First-principles data

Crystal, Space group, System, Functional, Remark, Result
α-cristobalite SiO2(101) with 4.9 single silanols per nm², -, "reaction O-WF5* + AcOH → O-WF4(OAc)* + HF (co-reactant's ligand exchange; following O-H* + WF6 → O-WF5* + HF; the grafted W is bonded to one O of the surface), 1.63 nm² cell", transition-state theory on HSE06-D3(BJ)//r2SCAN+rVV10, r2SCAN+rVV10 missed its lab check on barriers; a lower path may exist, "log_10 r for barrier crossing from the gas phase (r in s⁻¹ per unoccupied site, p = 1 Torr, T = 100 °C) -3.6; log_10 r for barrier crossing from the gas phase (r in s⁻¹ per unoccupied site, p = 1 Torr, T = 200 °C) -3.0; log_10 r for barrier crossing from the gas phase (r in s⁻¹ per unoccupied site, p = 1 Torr, T = 300 °C) -2.6; log_10 r for barrier crossing from the gas phase (r in s⁻¹ per unoccupied site, p = 1 Torr, T = 400 °C) -2.3; log10(k/s⁻¹) from the adsorbed state at 100 °C -3.6; log10(k/s⁻¹) from the adsorbed state at 200 °C -0.5"
Ni grain boundary diffusion along the Σ9 (221)[11̄0] symmetric tilt boundary in fcc Al, -, -, r²SCAN, this method missed its lab check, "Q ∥ [11̄0] (incl. any defect formation) 0.74 eV; Q ∥ [114̄] (incl. any defect formation) 1.48 eV; activation energy difference relative to bulk diffusion, along the easiest direction -1.01 eV; Qgb,min − Q_bulk + E_seg -1.77 eV"
β-phase Si₃N₄ (0001) surface functionalized with NH₂ at 6.0 groups/nm² and NH at 6.0 groups/nm², -, "etch step (*N)GeF3 + HF(g) → *NH + GeF4(g) (HF breaking the last Ge-N back bond; once the site has reacted with 2 HF; Ge in place of the reacting Si atom; the site also has a dative bond to *NH; the site also has a dative bond to *NH2), 1.50 nm² cell", HSE06-D3(BJ)//r2SCAN+rVV10 with a ωB97M-V cluster correction, not checked against measurements; the reference surface relaxed to a lower form, E_ads = E(surface + reactant) − E(surface) − E(reactant) -0.58 eV
one B atom on free-standing monolayer h-BN with a six-atom hole (one ring) whose 6 rim atoms each carry one H, -, -, r2SCAN+rVV10, r2SCAN+rVV10 missed the one such barrier measured; bonds of the sheet break open; changing places with one of the sheet's atoms may be far easier, ETS for permeation (relative to the free atom) -0.12 eV; penetration TS energy referenced to an adatom on the defect-free sheet 0.52 eV
amorphous Ga-Zn oxide (Ga:Zn = 1:5), -, "O atom (bonded to 1 Ga and 3 Zn; 2.94 Å from the defect) at interstitial H (charge +1; as a hydroxyl; nearest metals Zn at 2.5 Å, Zn at 2.5 Å, Zn at 2.6 Å, Zn at 2.8 Å and Zn at 2.9 Å)", r²SCAN, "not checked against measurements; a learned potential made the glass; includes a lasting rearrangement of the glass; without the cell's charged background, about 0.2 eV higher per unit of positive charge; with the core hole its sign may differ", initial-state chemical shift of the O 1s binding energy from its mean in the defect-free film 0.15 eV; initial-state O 1s core-level binding energy shift relative to the same atom in the defect-free structure 0.32 eV
clean rhodium (111) surface, -, "ordered monolayer of the carboxylic acid C7HF5O2 (R-COOH → RCOO* + ½ H2, R = pentafluorophenyl), 2.68 molecules per nm², 1 per cell", BEEF-vdW on rev-vdW-DF2 geometries, this kind of calculation missed its lab check; such changes were mostly too negative, change in work function after coating (Δφ) 0.28 eV
second transition state for Si-N bond cleavage in the silicon nitride cluster model SiF₃-NHSiH₃ by HF in water, -, "4 further explicit waters, etchant at 1 mol/L, associative path; at this point: H transfer", B3LYP-D4/C-PCM, -, Si–N distance to the leaving group 1.789 Å; imaginary frequency magnitude 947 cm^-1
ZnMgSe₂, "P4̄m2, #115", "Sn atom occupying a Zn lattice site, an ordered alloy", r2SCAN+rVV10, -, "d_min(Sn–Se), q = +2 2.54 Å; displacement of Sn from the lattice site in charge state +2 0.01 Å"
amorphous InGa₃Zn₂O₈ capped with amorphous HfO₂, -, Hf atom (bonded to 6 O at 2.01 to 2.25 Å and 1 F at 2.20 Å; bonded to the added F; 0.2 Å into the amorphous HfO2 from the interface) at an O vacancy with added 2 F (charge +2; 1.5 Å into the amorphous HfO2 from the interface) in a stack, r2SCAN ΔSCF on HSE06 geometries, atoms' shifts narrowly missed their lab check; one small model of the interface; includes a wider rearrangement of the stack; the frozen core made Hf's shifts 21% too large in test molecules, XPS binding-energy shift of Hf 4f from the same atom's defect-free value 0.41 eV
"titanium-doped Hf₀.₅Zr₀.₅O₂ in the polar Pca2_1 phase, Ti on 12.5% of cation sites", -, "(111) film at +2% biaxial strain, one quasi-random Hf14Zr14Ti4O64 cell, single domain, axis 1 the long one and 3 along the polarization as counted from fluorite", DFT-LDA, not checked against measurements, elastic constant C11 241 GPa; elastic constant C22 357 GPa; elastic constant C33 354 GPa; elastic constant C23 100 GPa; elastic constant C13 49 GPa; elastic constant C12 78 GPa
"Hf(OH)₃-OHf(OH)₃ + HF₂⁻ + NH₄⁺ reaction (aqueous, Hf-O cleavage, HfO₂ cluster model)", -, "3 further explicit waters, etchant at 1 mol/L, its parts already together, a path on which the metal first binds the new group", r2SCAN-D4/SMD//B3LYP-D4, "this method missed its lab check; includes the metal's uptake of water; the metal may hold too few waters; forms with a further bridge, which can be much lower, were left out", "relative Gibbs energy of the pre-reactive complex (25 °C, separated reactants as zero) -93.7 kJ/mol; ΔG for forming the first intermediate, with the bond unbroken and a new non-water ligand on the metal, from the separate reactants at 25 °C -160.4 kJ/mol; ΔG of TS2 vs. separated reactants (Hf–F formation, 25 °C) -119.0 kJ/mol; G_rel of intermediate 2 after coordination of a new non-water ligand to the metal and before bond cleavage (25 °C, reference: separated reactants) -172.7 kJ/mol; G_rel of the 3rd TS (Hf-O bond-breaking step, T = 25 °C, zero at isolated reactants) -125.8 kJ/mol; ΔG of the product complex vs. separated reactants (25 °C) -157.5 kJ/mol"
amorphous indium-gallium oxide (1:1 In:Ga), -, "In atom (bonded to 5 O at 2.11 to 2.24 Å), defect-free, quenched sample 7", r2SCAN with semicore states, "such values missed their lab check, which had only other elements; a learned potential made the glass", nuclear quadrupole interaction constant C_Q(¹¹⁵In) 270 MHz